DFT results

[DFT (r2SCAN)] Mg5In5Ga2 in C2/m, #12: bulk modulus = 49 GPa
[DFT (r2SCAN)] RuP3O9 in P21/c, #14: bulk modulus = 49 GPa
[DFT (r2SCAN)] ScZrZn6 in Amm2, #38: bulk modulus = 100 GPa
[DFT (r2SCAN)] Sr2Zn2Sn in C2/m, #12: bulk modulus = 36 GPa
[DFT (r2SCAN)] CuFeCrS4 in P4122, #91: bulk modulus = 95 GPa
[DFT (r2SCAN)] Ca3Y3AgS8 in R-3m, #166: bulk modulus = 66 GPa
[DFT (r2SCAN)] SrSc2In3 in P4/mmm: bulk modulus = 53 GPa
[DFT (r2SCAN)] Zr2TiPt9 in P4/mmm: bulk modulus = 247 GPa